Computed values

With r2SCAN + T-matrix and Boltzmann transport, we obtain for a C-for-Be substitution in wurtzite BeO (1E20 defects/cm3 of charge -4, C shifted off its lattice site (interstitial-like, adjacent vacancy), no phonon scattering by carriers, direction-averaged) (remark: this method missed its lab check on dopants that give free carriers; the defect's scattering is probably a little low) a lattice thermal conductivity at room temperature with a boundary scattering length of 20 nm of 30.5 W/(m·K), a lattice thermal conductivity at room temperature with a boundary scattering length of 100 nm of 50.3 W/(m·K) and a lattice thermal conductivity at room temperature with a boundary scattering length of 1000 nm of 70.9 W/(m·K). Calculations on an Ag-for-Mg substitution in rock-salt MgO ([defect] = 1×10²⁰ cm⁻³, q = -1, ignoring scattering from mobile carriers) with PBEsol (partly with r2SCAN force constants) + T-matrix and Boltzmann transport (remark: the same calculation in r2SCAN missed its lab check on dopants that give free carriers; the defect's scattering is probably a little low) yield a LTC at room temperature with the defect modelled solely by changes in interatomic force constants of 42.6 W/(m·K). With HSE06 (partly with r2SCAN force constants) + T-matrix and Boltzmann transport, we obtain for a Sn-for-B substitution in c-BN (defects of charge +1, ignoring scattering from mobile carriers) (remark: the same calculation in r2SCAN missed its lab check on dopants that give free carriers; the defect's scattering is probably a little low; from a small supercell, whose images affect the defect strongly) a phononic thermal conductivity at room temperature with 1 × 10¹⁷ defects per cubic centimeter of 897 W/(m·K), a κ_lat(300 K) at a defect concentration of 1×10¹⁸ cm⁻³ of 854 W/(m·K), a kL (300 K, defect conc. 1e19 cm⁻³) of 689 W/(m·K), a phononic thermal conductivity at room temperature with 1 × 10²⁰ defects per cubic centimeter of 322 W/(m·K) and a lattice thermal conductivity at room temperature for a defect concentration of 1 × 10²¹ cm⁻³ of 82.0 W/(m·K). Calculations on an Er-for-C substitution in 4H-SiC (4H phase, Er displaced from the quasi-cubic C site into an interstitial-vacancy-like geometry, +3 charge state, 1×10²⁰ defects per cm³, without phonon-electron scattering, isotropic average) with r2SCAN + T-matrix and Boltzmann transport (remark: this method missed its lab check on dopants that give free carriers; the defect's scattering is probably a little low) yield a lattice thermal conductivity at room temperature with a boundary scattering length of 20 nm of 19.4 W/(m·K), a lattice thermal conductivity at room temperature with a boundary scattering length of 100 nm of 33.2 W/(m·K) and a lattice thermal conductivity at room temperature with a boundary scattering length of 1000 nm of 46.0 W/(m·K). With HSE06 (partly with r2SCAN force constants) + T-matrix and Boltzmann transport, we obtain for a Sb-for-Ga substitution in corundum-type Ga2O3 (defect charge +2, conc. 1E20 cm-3, w/o free-carrier scattering, directional avg.) (remark: the same calculation in r2SCAN missed its lab check on dopants that give free carriers; the defect's scattering is probably a little low) a lattice thermal conductivity at room temperature with a boundary scattering length of 20 nm of 5.38 W/(m·K), a lattice thermal conductivity at room temperature with a boundary scattering length of 100 nm of 8.09 W/(m·K) and a lattice thermal conductivity at room temperature with a boundary scattering length of 1000 nm of 11.7 W/(m·K). Calculations on a Ge-for-P substitution in zinc-blende InP (F-43m) (defects of charge -1, ignoring scattering from mobile carriers) with PBEsol (partly with r2SCAN force constants) + T-matrix and Boltzmann transport (remark: the same calculation in r2SCAN missed its lab check on dopants that give free carriers; the defect's scattering is probably a little low) yield a phononic thermal conductivity at room temperature with 1 × 10¹⁷ defects per cubic centimeter of 51.0 W/(m·K), a κ_lat(300 K) at a defect concentration of 1×10¹⁸ cm⁻³ of 50.3 W/(m·K), a kL (300 K, defect conc. 1e19 cm⁻³) of 44.7 W/(m·K), a phononic thermal conductivity at room temperature with 1 × 10²⁰ defects per cubic centimeter of 29.1 W/(m·K) and a lattice thermal conductivity at room temperature for a defect concentration of 1 × 10²¹ cm⁻³ of 15.5 W/(m·K). With PBEsol (partly with r2SCAN force constants) + T-matrix and Boltzmann transport, we obtain for a P-for-Ge substitution in zinc-blende GeSi (ordered cell, defect charge +1, defect density 1e20 cm⁻³, scattering by free carriers not included) (remark: the same calculation in r2SCAN missed its lab check on dopants that give free carriers; the real, disordered material conducts heat much less well) a phonon thermal conductivity at room temperature with the defect's mass mismatch but unchanged force constants of 83.8 W/(m·K) and a LTC at room temperature with the defect modelled solely by changes in interatomic force constants of 98.8 W/(m·K). Calculations on a Ca-for-In substitution in rhombohedral ZnInGaO4 (R3m) (ordered cell, q = -1, no phonon-electron scattering, isotropic average) with HSE06 (partly with r2SCAN force constants) + T-matrix and Boltzmann transport (remark: the same calculation in r2SCAN missed its lab check on dopants that give free carriers; the defect's scattering is probably a little low; the real, disordered material conducts heat much less well) yield a phononic thermal conductivity at room temperature with 1 × 10¹⁷ defects per cubic centimeter of 25.4 W/(m·K), a κ_lat(300 K) at a defect concentration of 1×10¹⁸ cm⁻³ of 25.4 W/(m·K), a kL (300 K, defect conc. 1e19 cm⁻³) of 25.2 W/(m·K), a phononic thermal conductivity at room temperature with 1 × 10²⁰ defects per cubic centimeter of 23.6 W/(m·K) and a lattice thermal conductivity at room temperature for a defect concentration of 1 × 10²¹ cm⁻³ of 16.8 W/(m·K).